Computed values

a bilayer of MoSiGeN4 (N-Si-N-Mo-N-Ge-N from the bottom) with its upper layer shifted 7/12 of the cell's long diagonal from AbBcBbA AcCbCcA stacking (sites lettered from the bottom, anions in capitals, AbBcBbA BaAcAaB is at 1/3) was studied in r2SCAN+rVV10 (remark: not checked against measurements), where its energy of this stacking minus that of AbBcBbA BaAcAaB stacking equals 44.68 meV per unit cell, its vertical separation between the closest atomic planes of neighboring layers equals 3.042 Å and its potential step ΔV (upper minus lower vacuum) equals -1041.8 mV.